1. Bi2O2S [P-3m1], +1% biaxial strain in the (0001) plane: DD-r2SCANH computed band gap 2.38 eV
2. SnHgYb [P63mc], -2% (0001) biaxial strain: MACE-MPA-0 (machine-learned potential) mean atomic volume 25.2 Å^3/atom